Calculated properties

* Pb6 S5 Se1 [P-3m1], (0001) in-plane biaxial strain of +4.5%, no out-of-plane cell relaxation: CHGNet 0.3.0 (machine-learned potential) strain energy 29.14 meV/atom, mean biaxial stress (tension positive) 3.685 GPa
* 2H-germanium: GFN1-xTB (tight binding) isotropic shear modulus μ (Hill approximation) 30.99 GPa, E_VRH 80.99 GPa, ΔE relative to Cmcm -60.61 meV/atom, Poisson's ratio (Voigt–Reuss–Hill average) 0.307, hardness (Vickers, empirical estimate) 4.679 GPa, isotropic aggregate VP 4.737 km s⁻¹ [experiment: Ge (Fd-3m): shear modulus = 53 GPa, Young's modulus = 130 GPa, longitudinal speed of sound = 5.32 km/s; Ge (diamond cubic, Fd-3m): Poisson's ratio = 0.278 (125 to 375 K); Ge (diamond, Fd-3m): Knoop hardness = 780 kgf/mm², or 7.65 GPa (300 K)]